First-principles data

formula & symmetry & system & functional & remark & result \\
\hline
ordered Hf$_{0.5}$Zr$_{0.5}$O$_2$ & P4/nbm & - & r2SCAN meta-GGA & - & E_above_hull 49 meV per atom; cohesion energy 7.63 eV atom⁻¹; theoretical density 8.35 g/cm³; ΔH$_f$ (incl. SOC) -3.720 eV atom⁻¹ \\
Ba$_5$Sb$_2$O$_{10}$ & Cmc2$_1$ & - & r2SCAN meta-GGA & has imaginary modes & electronic part of the relative permittivity (ε$_{el}$) 3.76; refraction index 1.94; birefringence magnitude 0.085; electronic zero-frequency reflectivity R(0) 0.102; clamped-ion polarisability 33.3 Å³ per formula unit; wavenumber of the highest-lying longitudinal polar phonon 735 1/cm \\
CaAsP & Pm & - & r2SCAN meta-GGA & - & Ca a-axis RMS displacement at 298 K 0.101 Å; Ca rms displacement from equilibrium along b, ⟨u_b²⟩^(1/2), at 298 K 0.091 Å; √⟨u_c²⟩ of Ca at 298 K 0.105 Å; As a-axis RMS displacement at 298 K 0.097 Å; As rms displacement from equilibrium along b, ⟨u_b²⟩^(1/2), at 298 K 0.085 Å; √⟨u_c²⟩ of As at 298 K 0.104 Å \\
AgInZrS$_4$ & Imma & electron carriers & r²SCAN+SOC & The undoped crystal's own electrons and holes change the coefficient by 10 μV/K or more up to 10¹⁸ per cm³ at 900 K, and the second set's often at heavier doping and lower temperature too. Those values hang on the gap, and on giving electrons and holes the same relaxation time. r2SCAN usually makes a gap too narrow. HSE06 gives these bands a gap of 1.45 eV & peak thermoelectric power factor per relaxation time at 300 K for a thermopower magnitude of 100 μV/K or more 2.5 ×10¹⁰ W/(m K² s); peak thermoelectric power factor per relaxation time at 600 K for a thermopower magnitude of 100 μV/K or more 8.5 ×10¹⁰ W/(m K² s) \\
Y$_4$Zr$_3$O$_{12}$ & P1 & - & r2SCAN meta-GGA & signs depend on the cell's orientation & piezoelectric coefficient e21 0.00 C/m2; piezoelectric coefficient e22 0.62 C/m2; piezoelectric coefficient e23 0.29 C/m2; piezoelectric coefficient e24 -0.15 C/m2; piezoelectric coefficient e25 -0.07 C/m2; piezoelectric coefficient e26 -0.06 C/m2 \\
Ga2Si2O7 & P21/c & at 600 K & r2SCAN meta-GGA & - & lattice contribution to the thermal conductivity parallel to a 5.2 W/(m K); phonon thermal conductivity along b 5.2 W/(m K); c-axis lattice thermal conductivity 4.5 W/(m K) \\
Ba$_3$P$_{14}$ & P2$_1$/c & 300 K & r2SCAN meta-GGA & - & median MFP of heat-carrying phonons 15 nm; median group speed of heat-conducting phonon modes 1.7 km/s; median relaxation time τ of the heat carriers 8.6 ps \\
RbUO$_3$Cl & P2$_1$/m & 300 K & r2SCAN meta-GGA & - & κ$_{ph}$ 1.0 W/(m K); isotopically pure κ$_{ph}$ 1.0 W/(m K); lattice thermal conductivity at a grain size of 100 nm 0.95 W/(m K); lattice thermal diffusivity (D$_{lat}$) 0.63 mm²/s; C$_V$/V 1.65 MJ/(m³ K); heat-capacity-weighted anharmonic linewidth (% of frequency) 5.3 \\
Th(AsO$_4$)F & C2/m & - & r2SCAN meta-GGA & - & mean vibrational wavenumber of the Th sublattice 128 1/cm; mean vibrational wavenumber of the As sublattice 344 1/cm; mean vibrational wavenumber of the O sublattice 435 1/cm; mean vibrational wavenumber of the F sublattice 255 1/cm \\
CaCoIrSi2 & I-4m2 & - & PBEsol+SOC & - & ħω_p 4.1 eV; ⟨v_F²⟩^(1/2) 0.55 ×10⁶ m/s; total density of states at E$_F$ (spin up + spin down) 0.33 per eV per atom; λ 0.20; λ$_{tr}$ 0.20; energy below which phonons contribute 50% of the transport coupling constant λ$_{tr}$ 23 meV \\
κ-AlF$_3$ & - & electron carriers & HSE06+SOC & - & S (300 K, doping 1e+18 cm⁻³) -422 μV K⁻¹; S (300 K, doping 1e+19 cm⁻³) -228 μV K⁻¹; S (300 K, doping 1e+20 cm⁻³) -71 μV K⁻¹ \\
TiO$_2$-II & Pbcn & 600 K & r2SCAN meta-GGA & - & κ$_{ph}$ 4.1 W/(m K); isotopically pure κ$_{ph}$ 4.1 W/(m K); lattice thermal conductivity at a grain size of 100 nm 3.6 W/(m K); lattice thermal diffusivity (D$_{lat}$) 1.1 mm²/s; C$_V$/V 3.72 MJ/(m³ K); heat-capacity-weighted anharmonic linewidth (% of frequency) 6.5 \\